First-principles data

* B2 DyCd, (110) slab, 5.3 Å film: PBEsol+SOC electron work function 3.38 eV
* Au2SnBi in P-6m2, (11-20) slab, 6.7 Å film: HISS electron work function 4.58 eV
* Ta3AsP2 in P-6m2, (11-20) slab, 5.0 Å film: r2SCAN+SOC electron work function 4.45 eV
* Ga8Al3 in C2/m, (100) surface, 8.5 Å film: PBEsol+SOC (remark: doubtful: the cells may differ in a second way, such as a distortion that only some of them made, so their differences needn't come from the stated change) electron work function 4.34 eV
* ZrTi4Ir in C2/m, (100) slab, 4.0 Å film: BEEF-vdW electron work function 3.84 eV
* ScTe3, neutral Te vacancy (VTe) (6-fold site) in a sheet, 32-atom cell: DFT (LDA) (remark: doubtful) electron work function 4.91 eV
* Sr2CaMg3 in P4/mmm, (110) slab, 11.5 Å film: DFT (LDA) electron work function 3.02 eV
* Ti3MoC3N in R3m, (11-20) slab, 7.6 Å film: DFT-HSE06 electron work function 3.72 eV
* CoPt2Cu in I4/mmm, (100) slab, 3.8 Å film: v2-sregTM electron work function 5.25 eV
* Rh2PtIn in I4/mmm, (100) surface, 8.0 Å film: MS-B86bl electron work function 4.77 eV
* WNi2 in Immm, (110) slab, 10.6 Å film: DFT-PBEsol electron work function 5.13 eV
* TiCuSn4 in P4/mcc, (101) surface, 4.2 Å film: DFT-PBEsol electron work function 4.15 eV
* Ni3N in P6322, (11-20) slab, 11.4 Å film: DFT-r2SCAN electron work function 4.55 eV
* FeNiGe in P63/mmc, (10-10) slab, 10.4 Å film: DFT-PBEsol (remark: not the ground state) electron work function 4.92 eV
* MgZnBi in C2/m, nanosheet, 1 layer: DFT (LDA) (remark: doubtful) electron work function 4.27 eV
* TaPtAl in F-43m, (110) surface, 6.4 Å film: DFT-r2SCAN (remark: doubtful) electron work function 4.45 eV